Simulation summary

ωB97X-D3(BJ) run on the reactant complex of the gas-phase ligand exchange HfHI3 + BH3 → HfH2I2 + BH2I, singlet finished: Hf-I distance (bond that the reaction breaks) = 2.65 Å, Hf-I Mayer bond order (bond that the reaction breaks) = 1.27, B-H distance (bond that the reaction breaks) = 1.26 Å, B-H Mayer bond order (bond that the reaction breaks) = 0.64, Hf-H distance (bond that the reaction forms) = 2.09 Å, Hf-H Mayer bond order (bond that the reaction forms) = 0.31